DFT results

Crystal & System & Functional & Remark & Result \\
\hline
a free-standing (100) film of 6 cation layers cut from polar orthorhombic (Pca21) Hf0.5Zr0.5O2 & polar axis c, Hf and Zr in alternate planes, 1×2 cell, bare, doped with 2 Y for Hf and 1 O vacancy per 51 Å² cell, dopants in the middle layers & r²SCAN+rVV10 & not checked against measurements; the doped film is only metastable; its sign can depend on which middle layer the dopants took & doping-induced shift in the vacuum-level offset (high-E$_{vac}$ side minus low-E$_{vac}$ side, as assigned before doping) -0.44 eV \\
a free-standing (001) film of 6 cation layers cut from polar orthorhombic (Pca21) HfO2 & polar axis c, 1×2 cell, with 2 × (OH⁻ added on the positive face and H⁺ added on the negative face), doped with 2 Lu for Hf and 1 O vacancy per 52 Å² cell, dopants in the outermost cation layer at the polarization's positive face & r²SCAN+rVV10 & not checked against measurements; includes a lasting rearrangement of the host; sensitive to the arrangement of H & vacuum-level step change ΔΔE_vac (doped minus undoped, positive minus negative side of the polarisation) -0.10 eV \\